First-principles data

Compound & Symmetry & Case & Functional & Remark & Result \\
\hline
monoclinic ordered Ga$_{0.125}$Al$_{0.875}$P$_{0.5}$As$_{0.5}$ & Cm, No. 8 & - & hybrid DFT (HSE06) & - & calculated widest DOS gap near the Fermi level E$_{F}$ 2.102 eV; calculated energy gap between occupied and unoccupied states 2.102 eV \\
tetragonal La$_{2}$PdNi$_{3}$As$_{4}$ & P$\bar{4}$m2, No. 115 & - & MACE-MPA-0 (machine-learned potential) & - & average volume per atom 18 Å^3/atom \\
rhombohedral Ba$_{2}$Rh$_{2}$Zn & R$\bar{3}$m, No. 166 & - & GAM & - & N(E) within ~0.2 eV of E$_{F}$ 0.699 states/eV per atom \\
hexagonal InGa$_{4}$Bi(11$\bar{2}$0) slab & P6/mmm, No. 191 & 7.1 Å thick film & vdW-DF3-opt2 & - & calculated band-gap energy 0.0 eV \\
tetragonal BaNbRhAs$_{2}$(100) slab & I$\bar{4}$m2, No. 119 & 12.2 Å thick film & MACE-MPA-0 (machine-learned potential) & - & surface energy per unit area 1.0 J/m² \\
rhombohedral NaHoS$_{2}$ & R$\bar{3}$m, No. 166 & - & DFT (r2SCAN) & not the ground state & net spin moment 1.0 μB per atom \\
orthorhombic LuPtAl(001) slab & Pnma, No. 62 & 11.5 Å thick film & DFT (PBEsol) & - & E$_{vac}$ − E$_{F}$ 3.5 eV \\
CaTaNb2O8 & Cm & - & mBEEF & - & N(E) within ~0.4 eV of E$_{F}$ 0.254 states/eV per atom \\
tetragonal MnFe$_{2}$Al & I4/mmm, No. 139 & Ga atom occupying an Al lattice site, on 1 of 8 sublattice sites & DFT (r2SCAN) & doubtful: the moment doesn't fit the electron count, so bands are partly filled on this k-mesh & total spin magnetic moment of the cell 18.83 Bohr magnetons; maximum local spin moment 3.359 Bohr magnetons \\
cubic Ti$_{3}$Ru(110) slab & Fm$\bar{3}$m, No. 225 & 8.8 Å thick film & BEEF-vdW & doubtful & E$_{vac}$ − E$_{F}$ 4.3 eV \\
tetragonal Al$_{4}$CN$_{2}$O & I$\bar{4}$2m, No. 121 & neutral N-on-C antisite defect, 40-site supercell, all Δμ = 0 relative to the elemental phases & MACE-MPA-0 (machine-learned potential) & - & defect formation energy -2.4 eV \\
monoclinic HfCl$_{2}$Br$_{2}$ & P2/c, No. 13 & - & DFT (r2SCAN) & doubtful: it includes the strain energy of another functional's geometry & formation energy -1.9 eV atom⁻¹ \\